We ran DFT (r2SCAN) on Sc2TeO6 (P321) and found that its magnetic moment per atom is 0.0 μB per atom. When wolframite TaInO4 (P2/c) is calculated with r2SCAN+U, scaled to measurement, the r2SCAN+U ²E → ⁴A₂ transition energy of Mn⁴⁺ is 1.77 eV. We ran r2SCAN+rVV10 on ZrTlTe2 (P3m1) and found that its volumetric mass density is 7.06 g/cm3, its cohesive energy is 4.07 eV per atom and its N(E_F) is 0.669 per eV per atom. When CuNaTe (P4/nmm) is calculated with r2SCAN+rVV10, the formation energy per atom is -0.6 eV per atom. When AlCsS2 (C2/c) is calculated with r2SCAN+rVV10, the volumetric mass density is 3.09 g/cm3, the energy relative to the most stable decomposition products is -75 meV atom⁻¹ and the cohesive energy is 4.23 eV per atom. We ran DFT (r2SCAN) on Ni2TmP2 (101) (Pnma) (remark: on the Tm side of (101), C next to Tm, H to P and Tm) and found that its DFT-r2SCAN energy of side-by-side CH4 dissociation products is 0.25 eV. When the (111) surface of TiNH (F-43m) is calculated with r2SCAN+rVV10 (remark: may be polar), the surface formation energy is 0.8 J m⁻². We ran PET-MAD, by classical dynamics on MoPb2O5 (C2/m) (element: O, temperature: 1200, vacancies: 2) (remark: an upper limit) and found that its log₁₀ D*(O) (value or upper bound, 1200 K, 2% O vacancies, uMLIP MD) is -7.90 cm²/s and its log₁₀ σ_O (ionic, 1200 K, 2% of O sites vacant, universal-potential MD, value or upper limit) is -2.61 S/cm.